DFT results

Q: What does HSE06 on r2SCAN+rVV10 geometries give for wurtzite GaN doped with 8.33% Nd on the cation sites (fully relaxed, one Ga44Nd4N48 SQS, lowest unconstrained polarization switching pathway found for 48 f.u.) (remark: not checked against measurements)?
A: The polarization reversal barrier is 85.0 meV per formula unit.

Q: What does r2SCAN+rVV10 give for polar orthorhombic (Pca21) ZrO2 with Ni on 9.38% of the cation sites and compensating vacancies on 4.69% of the O sites (stress-free, one quasi-random Zr29Ni3O61 cell) (remark: not checked against measurements)?
A: The bulk modulus (Voigt–Reuss–Hill average) is 179 GPa and the GH is 78 GPa.

Q: What does optB88-vdW//rev-vdW-DF2 give for the reaction IrCl(CO)3(g) + Al(CH3)2Cl(g) + 1/2 H2(g) → Ir(s) + Al(CH3)Cl2(g) + 3 CO(g) + CH4(g) (remark: this method missed its lab check, putting depositions too far uphill)?
A: The ΔEel for the reaction is 0.27 eV, the Gibbs reaction energy at 200 °C, all gases at 1 bar each is -1.32 eV, the Gibbs reaction energy at 300 °C, all gases at 1 bar each is -1.64 eV and the Gibbs reaction energy at 400 °C, all gases at 1 bar each is -1.95 eV.

Q: What does HSE06 give for a magnesium substitutional on hafnium (Mg_Hf) in orthorhombic HZO [Cmmm, No. 65] (chemical potentials referenced to the elemental phases) (remark: a hybrid suits this metal reservoir poorly; not checked against measurements)?
A: The energy of defect formation with the Fermi level at the gap centre is 4.32 eV, the q minimizing the formation energy E_f(q) at EF = Eg/2 above the VBM is -2 e, the formation energy in the +2 charge state with the Fermi level at the valence band maximum is 6.79 eV, the formation energy in the +1 charge state with the Fermi level at the valence band maximum is 7.25 eV and the formation energy in the -2 charge state with the Fermi level at the valence band maximum is 9.64 eV.

Task: estimate the optB88-vdW//r2SCAN+rVV10 result for the reaction N-H* + Ru(EtCp)2 → N-Ru(EtCp)* + EtCpH (Ru(EtCp)2 = bis(ethylcyclopentadienyl)ruthenium) on a-Si3N4 with 4.3 NH2/nm² and 4.3 NH/nm² (simulation cell cross-section 1.16 nm²) (remark: r2SCAN+rVV10 missed its lab check on barriers; a higher saddle may lie on the way; a lower path may exist; crowded by its periodic images; its edge-sharing tetrahedra may be unusually reactive; one patch of a glass that a learned potential made; the slab has a lower form).
Answer: reaction barrier from the adsorbed state 2.37 eV

Q: What does B3LYP-D4/C-PCM with no outer waters give for [Cu(C2H7O7P2)(H2O)4]⁺ in aqueous solution (octahedral, doublet, ligand bound by 1 alcohol OH and 1 phosphoryl O, protonated at coordinated alcohol O and phosphoryl O ×3; ligand, in any protonation state: 1-hydroxyethane-1,1-diphosphonate)?
A: The bond length from Cu to the ligand's phosphoryl O is 1.971 Å, the bond length from Cu to the ligand's alcohol OH is 2.494 Å, the shortest Cu–OH2 bond length is 2.015 Å and the longest Cu–water bond distance is 2.299 Å.

Q: What does PBE0-D3(BJ)//ωB97X-D3(BJ) give for the gas-phase reaction Si(OCH3)3(CH2CH2CH3) + HOSiH2OSiH2OH → Si(OCH3)2(CH2CH2CH3)(OSiH2OSiH2OH) + CH3OH (path: proton relay through the neighboring OH; second reactant: a molecular model of a pair of neighbouring silanols; surface modeled: silica) (remark: not checked against measurements; the direct proton transfer may be lower)?
A: The H(TS) − H(separated reactants) at 298 K on the singlet (S = 0) surface is 60.4 kJ mol⁻¹.

Task: estimate the LDA result for Hf0.5Zr0.5O2:Fe (Pca2₁, 6.25% cation-site substitution, 1.56% of O sites vacant for charge balance) (fully relaxed, one Hf15Zr15Fe2O63 special quasirandom structure (SQS), single-domain, x_1 along the long axis and x_3 along P, with P referenced to fluorite) (remark: not checked against measurements).
Answer: piezoelectric stress coefficient e33 -1.91 C/m2, piezoelectric stress coefficient e31 -1.90 C/m2, piezoelectric stress coefficient e32 -1.89 C/m2, piezoelectric stress coefficient e15 -0.27 C/m2 and piezoelectric stress coefficient e24 0.70 C/m2